{"formula": "c-BN", "case": "vacancy–carbon complex (Vac_N–C_N), charge -1, spin 1/2, about Cs symmetry, nucleus: B with 3 N at 1.53 to 1.64 Å, 2.62 Å from the atom with the most spin, mean of 2 alike", "xc": "HSE", "remark": "in a test radical the isotropic part was over 25% off the all-electron value", "principal ¹¹B hyperfine coupling constant of smallest magnitude [MHz]": 96.1, "intermediate-magnitude principal value of the ¹¹B hyperfine tensor [MHz]": 97.9, "¹¹B principal hyperfine component A_zz (largest in magnitude) [MHz]": 133, "core contribution to A_iso(¹¹B) [MHz]": -12.0}